DFT results

defect chalcopyrite HgGa2Te4 [I-4], at 600 K
functional: r2SCAN+rVV10
median free path (heat carriers): 36 nm
median speed (heat carriers): 1.6 km/s
median lifetime (heat carriers): 20 ps

chalcopyrite Ga0.5Al0.5N, at 300 K
functional: r2SCAN meta-GGA
median free path (heat carriers): 420 nm
median speed (heat carriers): 5.3 km/s
median lifetime (heat carriers): 76 ps

cubic Ba2LaAsO6 [Fm-3m, #225], at 600 K
functional: r2SCAN meta-GGA
median free path (heat carriers): 3.0 nm
median speed (heat carriers): 2.6 km/s
median lifetime (heat carriers): 1.7 ps

Pb5ZrTi4O15 [Cmm2], at 300 K
functional: r2SCAN meta-GGA
median free path (heat carriers): 12 nm
median speed (heat carriers): 2.5 km/s
median lifetime (heat carriers): 6.2 ps

Mg2AlTaN4 [Pmn21], at 600 K
functional: r2SCAN meta-GGA
median free path (heat carriers): 150 nm
median speed (heat carriers): 3.6 km/s
median lifetime (heat carriers): 34 ps

kagome FeSn [P6/mmm, #191], at 300 K
functional: r2SCAN meta-GGA
median free path (heat carriers): 18 nm
median speed (heat carriers): 2.2 km/s
median lifetime (heat carriers): 8.8 ps

orthorhombic CaAl2S4 [Pnma, #62], at 600 K
functional: r2SCAN meta-GGA
median free path (heat carriers): 15 nm
median speed (heat carriers): 3.2 km/s
median lifetime (heat carriers): 4.5 ps

C15 TaV2, at 600 K
functional: r2SCAN meta-GGA
median free path (heat carriers): 34 nm
median speed (heat carriers): 2.4 km/s
median lifetime (heat carriers): 13 ps

trigonal BaBiRuO6 [P312, #149], at 300 K
functional: r2SCAN meta-GGA
median free path (heat carriers): 21 nm
median speed (heat carriers): 2.1 km/s
median lifetime (heat carriers): 11 ps

InGaN2 [I-42d], at 600 K
functional: r2SCAN meta-GGA
median free path (heat carriers): 81 nm
median speed (heat carriers): 3.3 km/s
median lifetime (heat carriers): 25 ps

cubic Mg2Sn, at 300 K
functional: r2SCAN meta-GGA
median free path (heat carriers): 32 nm
median speed (heat carriers): 2.4 km/s
median lifetime (heat carriers): 14 ps

monoclinic NaY(PO4)F [C2/m, #12], at 300 K
functional: r2SCAN meta-GGA
median free path (heat carriers): 7.8 nm
median speed (heat carriers): 3.6 km/s
median lifetime (heat carriers): 1.9 ps

monoclinic MgP4 [P2_1/c, #14], at 300 K
functional: r2SCAN meta-GGA
median free path (heat carriers): 49 nm
median speed (heat carriers): 3.4 km/s
median lifetime (heat carriers): 13 ps

rhombohedral Y3RhO6 [R-3, #148], at 300 K
functional: r2SCAN meta-GGA
median free path (heat carriers): 90 nm
median speed (heat carriers): 3.1 km/s
median lifetime (heat carriers): 27 ps

trigonal MgSnTeO6 [P321, #150], at 300 K
functional: r2SCAN meta-GGA
median free path (heat carriers): 82 nm
median speed (heat carriers): 3.3 km/s
median lifetime (heat carriers): 21 ps

cubic LiEu2(CN2)I3 [Fd-3m, #227], at 300 K
functional: r2SCAN meta-GGA
median free path (heat carriers): 9.6 nm
median speed (heat carriers): 1.6 km/s
median lifetime (heat carriers): 6.4 ps